First-principles data

ordered AgCd0.5Zn1.5GaS4 [P1] / HSE06 / calculated widest band gap in the vicinity of the Fermi level: 2.625 eV / calculated HOMO-LUMO gap: 2.625 eV
orthorhombic BaCu2S2, neutral S vacancy (V(S)) (site 1 of 2), 40-atom cell / HSE06 / calculated widest band gap in the vicinity of the Fermi level: 2.162 eV / calculated HOMO-LUMO gap: 2.162 eV [experiment: undoped BaCu2S2 (α, Pnma): band gap = 2.3 eV]
LaBiAl2O6 [R3], neutral O vacancy (V(O)) (site 2 of 2), 40-atom cell / HSE06 / calculated widest band gap in the vicinity of the Fermi level: 2.334 eV / calculated HOMO-LUMO gap: 2.334 eV
CaCrF5 [C2/m], Ni dopant on a Cr site (Ni(Cr)) (site 1 of 2), 1 in 4 / HSE06 (remark: doubtful) / calculated widest band gap in the vicinity of the Fermi level: 2.814 eV